Calculated properties

r²SCAN run on α-Ga2O3 in space group R-3c with Cl on 1.04% of its O sites, N(Cl) = 6.5×10²⁰ cm⁻³, periodically repeated neutral dopants, lattice constants fixed at the undoped r2SCAN values, no SOC (remark: the same calculation in HSE06 missed its lab check) finished: calculated ΔEg (undoped host, same electron density, jellium background) = -0.009 eV, electron optical effective mass (undoped host, same electron concentration, jellium background) = 0.373 m0, bare plasma frequency ωp of the dopant-free host with equally many electrons in jellium = 1.55 eV
r²SCAN run on niobium diboride (space group #191), Fe diffusion by exchange with a vacancy, occupying the Nb lattice site, associated with a missing Nb atom finished: q_Bader(Fe) at the transition state = 0.48 e, Fe magnetic moment at the saddle point = 2.11 μB, relaxation volume at the saddle point = -0.5 Å^3, nearest iron-boron distance at the transition state = 2.11 Å, nearest iron-niobium distance at the transition state = 2.54 Å
RPBE//rev-vdW-DF2 run on SiH3SiHSiH3 adsorbed on Si-terminated C54-TiSi2(111) precovered with 3.9 (Cp) per nm², simulation cell of 1.82 nm² in the surface plane (remark: the same calculation in rev-vdW-DF2 missed its lab check on clean surfaces; the layer rearranges into a higher form than its reference, and a lower one may exist; the layer has a lower arrangement that the search missed) finished: ΔE_form (ref. SiH4(g) and H2(g)) = 2.38 eV
HSE06 run on Zn on Hf's site near the interface of amorphous HfO2 on amorphous In3GaZn2O8, 5.4 Å into the amorphous HfO2 from interface 1, at a site bonded to 6 O (remark: one site in one model; this method missed its lab check) finished: Fermi-contact term A_iso for O-17, atom of highest spin density, q = -1 = -67.9 MHz
HSE06 ΔSCF on r2SCAN geometries run on A-lanthanum(III) oxide, defect pair of the O self-interstitial and the O self-interstitial (O(i)–O(i)), charge -2, on the O site with 6 La at 2.73 Å, atom: O with 1 O at 1.46 Å and 4 La at 2.46 to 3.19 Å, part of the defect (remark: such values missed their lab check) finished: ΔEB(O 1s) relative to the perfect-crystal O site average = 2.63 eV
HSE06 (partly with r2SCAN force constants) + T-matrix and Boltzmann transport run on 3C-silicon carbide, Li incorporated on the C sublattice (Li(C)), net charge +1, 2 unpaired e⁻, Li relaxes off-site to a V-Li_i-like complex, 1E20 defects/cc, no scattering by free electrons or holes, 300 K, single-mode relaxation time approximation (remark: the same calculation in r2SCAN missed its lab check on dopants that give free carriers; the defect's scattering is probably a little low; leaves out scattering by the defect's spin or reorientation; may not be converged in the phonon mesh; from a small supercell, whose images affect the defect strongly; rough, as a distortion around the defect is nearly unstable) finished: ν at 50% cumulative κL = 8.7 THz, Λph at 50% cumulative κph = 34 nm
BEEF-vdW on rescaled rev-vdW-DF2 geometries run on inward diffusion of S at the Al/Rh-terminated RhAl(110) surface, 1.3 S atoms/nm², from its most stable site on the surface to that 2.15 to 4.3 Å deep (remark: not checked against measurements; the saddle leads to a state with a displaced host atom) finished: overall activation energy (no ZPE) = 6.26 eV
rev-vdW-DF2 run on bare tetragonal SrTiO3(001), SrO-ended, ordered monolayer of the carboxylic acid C11H5F17O2 (R-COOH → RCOO* + H*, R = 1H,1H,2H,2H-perfluorodecyl, H* on a surface anion), 1.65 molecules per nm², 1 per cell (remark: this kind of calculation missed its lab check; such tilts were far too large) finished: tilt angle of the tails relative to the surface normal = 69 °
LAK ΔSCF on r2SCAN geometries run on amorphous In-Ga oxide (In:Ga = 1:1), In atom (neighbours O at 2.08, 2.15, 2.16, 2.22 and 2.44 Å; H at 1.82 Å; nearest metal Ga at 3.03 Å; 1.82 Å from the defect) at an O vacancy holding one H (charge -1; as H on metal; the missing O was bonded to 3 In and 1 Ga; nearest metals In at 1.6 Å, Ga at 1.7 Å, In at 2.4 Å, In at 2.4 Å and Ga at 3.6 Å) (remark: not checked against measurements; a learned potential made the glass; metals trap two of the electrons, and in HSE06 such forms are almost never as stable as charge +1; without the cell's charged background, about 0.2 eV higher per unit of positive charge) finished: core-electron binding energy shift ΔCEBE of In 3d from the In mean in the defect-free film = 0.00 eV
r²SCAN run on m-hafnium dioxide, defect pair of Sn incorporated on the Hf sublattice and Sr incorporated on the Hf sublattice (Sn(Hf)–Sr(Hf)), q = -2 (remark: such values missed their lab check) finished: initial-state O 1s core-level binding energy shift relative to the pristine crystal for an atom 3.2 Å from the defect center (2nd highest value among 3 inequivalent site types at that distance) = -0.93 eV, O 1s binding energy shift from the defect-free crystal in the initial-state approximation, for one atom 3.2 Å from the defect centre (highest value of 3 site types at this distance) = -0.21 eV, O 1s binding energy shift relative to defect-free bulk in the initial-state approximation (single atom 3.3 Å from the defect centre) = -1.11 eV, O 1s binding energy shift relative to defect-free bulk in the initial-state approximation (single atom 3.5 Å from the defect centre) = -0.04 eV, initial-state O 1s core-level binding-energy shift relative to the perfect crystal (single atom 4.0 Å from the defect center, lower value of the 2 inequivalent sites at that distance) = -0.80 eV, initial-state chemical shift of the oxygen 1s binding energy, referenced to the perfect lattice, for the atom with the higher value of 2 distinct kinds lying 4.0 Å from the centre of the defect = 0.03 eV
HSE06 ΔSCF on r2SCAN+rVV10 geometries run on β-Si3N4(10-10) termination carrying 4.5 NH2 + 4.5 NH per nm², surface Si atom (bonded to 3 N, and to O of the adsorbate; 1.8 Å below the adsorbate-free surface's top heavy atom) beside reacted O3 (split into H2NO (with NH2 from the slab, with no bond to the surface) and O2 (on Si)), adsorption density 0.76 nm⁻² (remark: its lab check passed, but had no case like this; other products may be lower) finished: Si 2p3/2 BE (vs. E_vac of the adsorbate-free surface, one-point calibration to experiment) = 105.89 eV, Si 2p3/2 core-level shift with respect to the substrate line = 0.29 eV
TASK run on Hf replacing Si near the interface of HfO2 on Si(001), 1.3 Å into the Si from interface 2, the lower (001) face of Si against HfO2, at a site bonded to 4 Si (remark: one site in one model; includes a wider rearrangement of the stack; its depth differs with its charge) finished: U_eff = E(q+1) + E(q−1) − 2E(q) at q = 0 = 1.46 eV
optB88-vdW//rev-vdW-DF2 run on surface reaction cyclo[CCHCHCHCH](a) → CHCHCHCHC(a) on the Pt(111) facet (remark: the same calculation in rev-vdW-DF2 missed its lab check) finished: barrier height from the adsorbed reactant to the transition state = 1.23 eV
LAK on r2SCAN geometries run on amorphous mixed oxide of indium, gallium and zinc in the atomic proportions 1:1:2, In atom (bonded to 5 O; to 6 O without the defect; 2.31 Å from the defect) at an O vacancy (charge +2; the missing O was bonded to 2 In and 2 Zn; nearest metals Zn at 2.3 Å, In at 2.3 Å, In at 2.4 Å, Zn at 2.9 Å and Zn at 3.2 Å) (remark: such values missed their lab check, which had only other elements; a learned potential made the glass; includes a lasting rearrangement of the glass) finished: ¹¹⁵In NQCC (C_Q) = -294 MHz
r2SCAN-D4 on a saddle from the learned potential OrbMol-v2 run on oxidative addition reaction CoCl2 + Si2H6 → Co(SiH3)2Cl2 in the gas phase (remark: not checked against measurements; DFT didn't confirm this saddle) finished: transition-state electronic energy relative to the separated reactants (doublet path, step 2 of 2) = 11.9 kJ/mol
ωB97X-D3(BJ) run on reactant complex (RC) of the oxidative addition CuI(g) + CH3CH2I(g) → Cu(C2H5)I2(g), in the singlet electronic state finished: C-I bond length (bond that breaks during the reaction) = 2.14 Å, MBO(C–I) for the bond broken during the reaction = 0.99, Cu–C separation for the bond created by the reaction = 3.39 Å, MBO of the Cu–C bond that forms in the reaction = 0.00, Cu–I separation for the bond created by the reaction = 2.47 Å, MBO of the Cu–I bond that forms in the reaction = 0.62
LAK on r2SCAN geometries run on amorphous In-Ga oxide (In:Ga = 2:1), O atom (bonded to 3 In and 1 Ga at 1.85 to 2.38 Å), defect-free, quenched sample 7 (remark: such values missed their lab check; a learned potential made the glass) finished: ¹⁷O quadrupolar coupling constant C_Q = 3.04 MHz
binary-encounter-Bethe (BEB) theory on G0W0 levels//ωB97X-D3(BJ) run on gaseous GeH(OMe), name: hydrido(methoxo)germanium (remark: this method missed its lab check) finished: peak electron-impact total ionization cross section (TICS) = 8.96 Å²
harmonic transition-state theory on rev-vdW-DF2 run on Cl elimination from SiCl3N(C(CH3)(NCH(CH3)2))(CH(CH3)2)* on Ni/Si-terminated NiSi(010), lattice axes ordered b < a < c, yielding SiCl2N(C(CH3)(NCH(CH3)2))(CH(CH3)2)* + Cl* (remark: this method missed its lab check on barriers) finished: log10 of the site-normalized backward rate constant in s⁻¹ at unit coverages, 300 °C = -4.7, log10 of the reaction probability per incident gas molecule at 300 °C = -1.3
harmonic transition-state theory on rev-vdW-DF2 run on elementary step CHCHNH* + * → CHCHN* + H* on NiAl(100) with Al termination (remark: this method missed its lab check on barriers) finished: 200 °C forward rate constant, log10(k/s⁻¹) = 0.8, 300 °C forward rate constant, log10(k/s⁻¹) = 3.0, 400 °C forward rate constant, log10(k/s⁻¹) = 4.5, log10 of the site-normalized backward rate constant in s⁻¹ at unit coverages, 300 °C = 0.1
r2SCAN+rVV10 run on a-MgSiO3, reaction Si-O + H2 → Si-H + H-O of one molecule with one Si-O bond, scission of one typical 1.68 Å bond, first shell of attacked Si: 4 O, of departing O: 2 Si + 1 Mg, O-centered angles involving this bond 90° and 154° (remark: this method missed its lab check on reaction energies; a learned potential made the glass; other bonds change too; the search is unsure in glasses with a metal) finished: ΔrE relative to the infinitely separated molecule and glass, negative if exoergic = 1.60 eV
HSE06 (partly with r2SCAN force constants) + T-matrix and Boltzmann transport run on α-aluminium oxide, Fe at an interstitial site (Fe(i)), charge state 0, 2 unpaired spins, defect concentration 1e20 cm⁻³, isotropic average (remark: the same calculation in r2SCAN missed its lab check; leaves out scattering by the defect's spin or reorientation; may not be converged in the phonon mesh) finished: κL (300 K, massless defect, IFC perturbation only) = 26.6 W m⁻¹ K⁻¹
r²SCAN run on a-InZnO (In:Zn = 1:3), Zn atom (bonded to 4 O; 3.77 Å from the defect) at an O vacancy holding two H (charge +2; as one H on metal and a hydroxyl; the missing O was bonded to 4 Zn; nearest metals Zn at 1.9 Å, Zn at 1.9 Å, Zn at 2.1 Å, Zn at 3.2 Å and Zn at 3.4 Å) (remark: such values missed their lab check; a learned potential made the glass; the sign means little, as η is near 1) finished: ⁶⁷Zn quadrupole coupling constant (C_Q) = -10.1 MHz, EFG asymmetry parameter η = 0.98
HSE06 run on zinc-blende InP (space group F-43m), interstitial H, charge 0, spin 1/2, about C3v symmetry, nucleus: P with 4 In at 2.55 to 2.56 Å, 6.49 Å from the atom with the most spin, mean of 3 alike (remark: this charge is never the stable one; the isotropic part lacks core polarization) finished: ³¹P A-tensor principal component of least magnitude = 37.5 MHz, ³¹P A-tensor principal component of second-largest magnitude = 38.1 MHz, largest-magnitude principal value of the ³¹P hyperfine tensor = 52.2 MHz
HSE06 run on alpha-quartz silicon dioxide, defect pair of Mg incorporated on the Si sublattice and Na at an interstitial site (Mg(Si)–Na(i)), charge 0, spin 1/2, about C1 symmetry, nucleus: Mg with 4 O at 1.82 to 1.97 Å, part of the defect, 1.97 Å from the atom with the most spin (remark: the isotropic part lacks core polarization) finished: smallest-magnitude principal value of the ²⁵Mg hyperfine tensor = 3.50 MHz, ²⁵Mg principal hyperfine coupling constant of intermediate magnitude = 3.76 MHz, largest-magnitude principal value of the ²⁵Mg hyperfine tensor = 4.07 MHz
ωB97M-V with measured sublimation enthalpies and rev-vdW-DF2's formation energy of the solid run on reaction 2 Ni(acac)2(g) + 7 AlH3(N(CH3)3)(g) → Ni2Al3(s) + 4 AlH2(acac)(g) + 7 N(CH3)3(g) + 13/2 H2(g), acac: acetylacetonate (remark: this method missed its lab check) finished: reaction enthalpy ΔH at T = 298 K = -8.47 eV
PBEsol run on diffusion of the substitutional Mn–Al-vacancy pair along the Σ3 (112)[1-10] STGB of CsCl-type IrAl (remark: not checked against measurements) finished: segregation energy relative to the same defect in bulk IrAl (negative = favourable) = 0.43 eV
r²SCAN run on a-InZnO (In:Zn = 1:1), O atom (bonded to 4 In; 2.61 Å from the defect) at interstitial H (charge +1; as a hydroxyl; nearest metals Zn at 2.5 Å, Zn at 2.6 Å, Zn at 2.6 Å, In at 2.6 Å and In at 2.8 Å) (remark: not checked against measurements; a learned potential made the glass; without the cell's charged background, about 0.2 eV higher per unit of positive charge; with the core hole its sign may differ) finished: initial-state ΔBE(O 1s) vs. the O mean in the defect-free film = -0.12 eV, initial-state O 1s core-level binding energy shift relative to the same atom in the defect-free structure = -0.06 eV
r²SCAN run on a-InZnO (In:Zn = 2:1), O atom (bonded to 3 In; 2.79 Å from the defect) at an O vacancy holding one H (charge +1; as H on metal; the missing O was bonded to 3 In and 1 Zn; nearest metals In at 2.1 Å, Zn at 2.4 Å, In at 2.6 Å, In at 2.7 Å and In at 3.0 Å) (remark: such values missed their lab check; a learned potential made the glass; includes a lasting rearrangement of the glass) finished: ¹⁷O quadrupolar coupling constant C_Q = 4.06 MHz, EFG asymmetry parameter η = 0.19
rev-vdW-DF2//r2SCAN+rVV10 run on F-covered Au(100) at a coverage of 5.9 F atoms/nm², starting from the clean surface, lateral cell area of 1.34 nm² (remark: r2SCAN+rVV10 missed its lab check on level shifts) finished: electron work function = 7.18 eV, work function change relative to the unmodified surface = 1.87 eV
transition-state theory on RPBE with PBEsol's prefactor run on a single Rh adatom at an A step (with a square microfacet) of Hf(0001) (remark: the same calculation in r2SCAN+rVV10 missed its lab check on barriers; the slab's magnetism may be an artefact) finished: single-path rate of terrace migration by hopping at 25 °C = 2.1e+06 s⁻¹, single-path rate of terrace migration by hopping at 100 °C = 3.7e+07 s⁻¹, single-path rate of terrace migration by hopping at 250 °C = 9.6e+08 s⁻¹, single-path rate of terrace migration by hopping at 400 °C = 5.9e+09 s⁻¹
DD-r2SCAN run on rhombohedral perovskite lanthanum aluminum oxide, defect pair of F incorporated on the O sublattice and Mg incorporated on the Al sublattice (F(O)–Mg(Al)), ground-state configuration in each charge state (remark: rough, as the host's stress is far from linear; the supercell may bias an open shell's anisotropy; not checked against measurements) finished: gradient of formation energy against tensile biaxial strain, (001) plane, charge +2, p-type limit (EF at VBM) = -266 meV/%, strain derivative of the defect formation energy for uniaxial stress along [100] (tensile strain positive), charge state +2, EF at the VBM, minimum over defect orientations = -82 meV/%, strain coefficient of the formation energy (tension positive) for uniaxial loading along [100] with free lateral relaxation, most positive over orientations, charge +2, Fermi level at EV = -42 meV/%